compound, space group, method, Sn-site Vzz [×10²¹ V/m²], Sn quadrupolar asymmetry parameter ηQ, Ge-site Vzz [×10²¹ V/m²], Ge quadrupolar asymmetry parameter ηQ, absolute value of the nuclear quadrupole coupling constant of germanium [MHz], Ge NQR frequency ν_NQR (highest line) [MHz]
Ba3SnGe2O8, P-3m1, r2SCAN, -0.81, 0.00, -5.62, 0.00, 26.7, 4.44